Compound & Symmetry & System & Functional & Remark & Result \\
\hline
Ca2Sc2AlZn7 & P21 & middle pair & HSE06 & doubtful: it includes the strain energy of another functional's geometry & E$_{int}$ of the pair (< 0 for attraction) -0.027 eV \\
Co$_{3}$Se$_{4}$ & I4$_{1}$/amd & Sb atom occupying a Se lattice site (Sb$_{Se}$), substituted fraction x = 1/16 & r²SCAN & - & D(E) averaged from about 0.4 eV below to about 0.4 eV above E$_{F}$ 0.728 states/eV per atom \\